Simulation summary

CsScCl2F2 (P4/mmm) / r²SCAN+rVV10 / mass density 3.30 g/cc / E$_{compound}$ − E$_{competing}$ phases 18 meV atom⁻¹ / crystal binding energy relative to isolated atoms 4.84 eV per atom
trigonal AlMoReO$_8$ (No. 156) / DFT-r2SCAN / total magnetic moment per atom 0.00 μ_B/atom
tetragonal HgIn$_2$Se$_4$ (No. 121) / a search for surface states (r²SCAN) / calculated energy range of the band gap covered by surface states 0.09 eV / calculated in-gap extent of occupied surface states above the bulk VBM 0.09 eV / calculated in-gap extent of unoccupied surface states below the bulk CBM 0.00 eV
hexagonal ThAu$_2$ (No. 191) / DFT-PBE / total magnetic moment per atom 0.00 μ_B/atom